DFT results

DFT (LDA) gives a (0 0 1) slab of FeSi-type manganese monosilicide (slab thickness = 6.8 Å) (remark: doubtful: it includes the strain energy of another functional's geometry) a surface formation energy of 2.52 J/m2.

PET-OMat-S (machine-learned potential) gives a (0 0 1) slab of cobalt monoboride (CoB) (space group Pnma, no. 62) (slab thickness = 7.8 Å) a surface formation energy of 2.86 J/m2.

PET-OMat-S (machine-learned potential) predicts that a (11-20) slab of rhombohedral germanium telluride (slab thickness = 8.4 Å) has a surface formation energy of 0.22 J/m2.

DFT-PBEsol gives a (0 1 0) slab of Tl2BiSbSe4 (space group C2/m, no. 12) (slab thickness = 8.4 Å) a surface formation energy of 0.31 J/m2.

PET-MAD-S 1.6 (machine-learned potential) predicts that a (1 0 0) slab of GaAl4P3As2 (space group Imm2, no. 44) (slab thickness = 7.9 Å) has a surface formation energy of 0.89 J/m2.

MS2 predicts that a (1 0 0) slab of alpha-cristobalite silica (slab thickness = 5.0 Å) (remark: doubtful: it includes the strain energy of another functional's geometry) has a surface formation energy of 0.79 J/m2. When SiO2 (phase not stated) is measured, the mean surface energy is 0.307 J/m² (silica).

PET-OMAD-S (machine-learned potential) gives a (11-20) slab of NaScSTe (space group R3m, no. 160) (slab thickness = 6.0 Å) a surface formation energy of 0.66 J/m2.

DFT-PBE gives a (1 1 0) slab of Na2HgO2 (space group I4/mmm, no. 139) (slab thickness = 4.9 Å) a surface formation energy of 0.22 J/m2.

DFT (LDA) predicts that the (11-20) surface of VSiC2 (space group R3m) (4.6 Å film) (remark: doubtful: it includes the strain energy of another functional's geometry) has a surface formation energy of 2.55 J/m2.

PET-OMat-S (machine-learned potential) predicts that a (1 0 0) slab of ScTaB2 (space group Pmn21, no. 31) (slab thickness = 7.8 Å) has a surface formation energy of 2.60 J/m2.

DFT-PBE predicts that a (1 0 0) slab of PtNiGeSi (space group Pmn21, no. 31) (slab thickness = 5.4 Å) has a surface formation energy of 1.38 J/m2.

EAM (force field) gives a (11-20) slab of hcp silver (space group P63/mmc, no. 194) (slab thickness = 7.3 Å) a surface formation energy of 0.76 J/m2. When Ag (Fm-3m) is measured, the mean surface energy is 1.14 J/m².

DFT (r2SCAN) gives a (11-20) slab of Ge5Si2C3 (space group R3m, no. 160) (slab thickness = 3.5 Å) (remark: doubtful: it includes the strain energy of another functional's geometry) a surface formation energy of 0.58 J/m2.

DFT-PBE predicts that a (0 1 0) slab of Ba3Al2Si2 (space group Immm, no. 71) (slab thickness = 7.7 Å) has a surface formation energy of 0.73 J/m2.

DFT-PBEsol predicts that a (1 1 0) slab of RuNiGaAl (space group P4mm, no. 99) (slab thickness = 6.3 Å) has a surface formation energy of 1.91 J/m2.

DFT (r2SCAN) gives a (10-10) slab of PtAu (space group R-3m, no. 166) (slab thickness = 4.9 Å) (remark: doubtful: it includes the strain energy of another functional's geometry) a surface formation energy of 1.36 J/m2.

DFT-PBE predicts that a (1 0 0) slab of CoNi2Si6 (space group I4/mmm, no. 139) (slab thickness = 5.7 Å) has a surface formation energy of 1.50 J/m2.

SCAN gives a (0 0 1) slab of GaAl2 (space group I4/mmm, no. 139) (slab thickness = 17.6 Å) (remark: doubtful: it includes the strain energy of another functional's geometry) a surface formation energy of 1.06 J/m2.

DFT-PBE predicts that a (10-11) slab of CaZn2Sb2 (space group P-3m1, no. 164) (slab thickness = 10.4 Å) has a surface formation energy of 0.28 J/m2.

PET-OMat-S (machine-learned potential) predicts that a (1 0 1) slab of BaCr2As2 (space group I4/mmm, no. 139) (slab thickness = 11.8 Å) (remark: not the ground state) has a surface formation energy of 0.88 J/m2.

rigid-ion Morse (force field) gives the (100) surface of ZrTiO4 (space group I-4m2) (5.9 Å film) a surface formation energy of 1.74 J/m2.

AM05 gives the (010) surface of GaAl3N4 (space group Cm) (7.9 Å film) (remark: doubtful: it includes the strain energy of another functional's geometry) a surface formation energy of 2.30 J/m2.

DFT-PBEsol predicts that a (11-20) slab of GeSb2Se4 (space group R-3m, no. 166) (slab thickness = 9.6 Å) (remark: doubtful: the cell's symmetry or starting geometry may have kept it from a lower structure) has a surface formation energy of 0.19 J/m2.

WC predicts that a (1 0 0) slab of ordered TiSi0.5Ge0.5 (space group C2/m, no. 12) (slab thickness = 8.9 Å) (remark: doubtful: it includes the strain energy of another functional's geometry) has a surface formation energy of 1.25 J/m2.

DFT-PBE gives a (1 1 0) slab of Sc3InAlN5 (space group I4mm, no. 107) (slab thickness = 8.9 Å) (remark: doubtful: it includes the strain energy of another functional's geometry) a surface formation energy of 0.82 J/m2.

WC predicts that a (1 1 0) slab of CoCuAl (space group I4mm, no. 107) (slab thickness = 10.0 Å) (remark: doubtful: it includes the strain energy of another functional's geometry) has a surface formation energy of 2.18 J/m2.

DFT-PBEsol gives a (1 1 0) slab of zincblende zinc telluride (slab thickness = 4.3 Å) a surface formation energy of 0.28 J/m2. In the lab, it shows a surface energy of 0.56 J/m² ((110) face, fracture energy, fracture experiments).

r2SCAN+rVV10 gives the (0001) surface of hexagonal Gd2O3 (space group P-3m1) (5.8 Å film) (remark: doubtful: it includes the strain energy of another functional's geometry) a surface formation energy of 1.08 J/m2.

DFT-PBE gives a (0 1 0) slab of MoPt2-type VPt2 (space group Immm, no. 71) (slab thickness = 9.5 Å) a surface formation energy of 2.65 J/m2.

DFT (r2SCAN) predicts that the (11-20) surface of MgCdSTe (space group R3m) (4.3 Å film) (remark: doubtful: it includes the strain energy of another functional's geometry) has a surface formation energy of 0.30 J/m2.

PET-OMAD-S (machine-learned potential) predicts that a (0 0 1) slab of Au3Ag2 (space group Immm, no. 71) (slab thickness = 14.3 Å) has a surface formation energy of 1.20 J/m2.

DFT (r2SCAN) gives a (0001) slab of WSiGe (space group P3212, no. 153) (slab thickness = 4.5 Å) (remark: doubtful: this method may have relaxed the cell to another structure than the given one) a surface formation energy of 1.80 J/m2.